DFT results

We ran r2SCAN shifted to the HSE06 gap on olivine-type Mg₂SnS₄ and found that its direct absorption edge (α = 1 μm⁻¹) is 3.29 eV, its calculated energy difference ΔE (absorption onset minus band gap) is 0.05 eV, its direct absorption edge (α = 10 μm⁻¹) is 3.89 eV, its direct optical absorption coefficient α at λ = 589 nm is 0.00 per μm and its limiting efficiency of a 0.5-micrometre-thick solar cell based on the direct absorption spectrum is 2.3 %.
When K3TaPo3Se (R3m) is calculated with r2SCAN+rVV10, the nearest-neighbour bond length d(Ta–Se) is 2.37 Å, the nearest-neighbour bond length d(Ta–Po) is 2.73 Å and the nearest-neighbour bond length d(K–Se) is 3.23 Å.
We ran r²SCAN on RhPt₆Zn (P4/mmm) and found that its interband imaginary permittivity ε″ at 3 eV is 14 and its interband imaginary permittivity ε″ at 5 eV is 5.0.
We ran r²SCAN on Zr₃(AsO₄)₄(O₂)₂ (P1̄) and found that its hole effective mass mh* at 9° from [010] is 4.3 m0, its effective mass of holes at 21° to the bc-plane normal is 15 m0 and its hole mass mh at 20 degrees from [101̄] is 17 m0.
When KAlBr6 (P1) is calculated with HSE06, the calculated Eg (direct) is 3.42 eV and the calculated E_gap with SO coupling is 3.25 eV.
We ran r2SCAN+rVV10 on Sr₅Bi₃ (P6₃/mcm) and found that its mean Bader atomic volume of strontium is 23.9 Å3 and its mean Bader atomic volume of bismuth is 58.5 Å3.
When AgOF (P1̄) is calculated with HSE06, the calculated Eg (direct) is 2.05 eV.
When ordered Hf₀.₅Ti₀.₅As (P6₃mc) is calculated with r²SCAN, the resistivity–mean free path product along the worst axis is 38.9 ×10⁻¹⁶ Ω m².